First-principles data

crystal  space group  case  theory  electron work function [eV]
half-Heusler TiIrSb (100)  -  top layer half a plane of Ir, then TiSb  r2SCAN meta-GGA  4.0
tetragonal Ba2RhN2 (101)  I4/mmm  top layer Ba, then N  r2SCAN meta-GGA  1.6